Calculated properties

Re2YSiC (space group Cmcm) by DFT-PBEsol -> volume 15 Å³ per atom
SnCeSr2O6 (space group P4/mmm) by DFT-PBEsol -> volume 15 Å³ per atom
Mg3ZnSn2O8 (space group Pm) by DFT-PBE -> volume 12 Å³ per atom
W4Ti (space group R-3m) by PET-OMat-S (machine-learned potential) -> volume 16 Å³ per atom